Calculated properties

Calculations on gaseous SeCl(NH2) (name: amidochloroselenium) with binary-encounter-Bethe (BEB) theory on Hartree-Fock orbitals with an ωB97M-V threshold (remark: not checked against measurements) yield an electron collisional ionisation rate coefficient in a Maxwellian plasma with kT_e = 2 eV of 3.5e-16 m³/s, an electron collisional ionisation rate coefficient in a Maxwellian plasma with kT_e = 3 eV of 2.6e-15 m³/s, an electron collisional ionisation rate coefficient in a Maxwellian plasma with kT_e = 5 eV of 1.5e-14 m³/s and an electron collisional ionisation rate coefficient in a Maxwellian plasma with kT_e = 10 eV of 7.3e-14 m³/s.